Simulation summary

Within PBE, YScN₂ (space group No. 123) is found to have a C44 of 139.1 GPa, a νH of 0.197, a polycrystalline longitudinal sound velocity of 8.333 km/s, a polycrystalline shear wave velocity of 5.121 km/s and a θD from the mean sound velocity of 711.5 K.